Simulation summary

| Formula | Case | Method | Distance between the B and N atoms that become bonded in the reaction [Å] | Mayer bond order of the new B–N bond made by the reaction |
|---|---|---|---|---|
| product complex of the gas-phase ligand exchange Sb(N(CH3)2)3 + BH3 → SbH(N(CH3)2)2 + BH2N(CH3)2 | total electron spin 0 | ωB97X-D3(BJ) | 1.55 | 0.82 |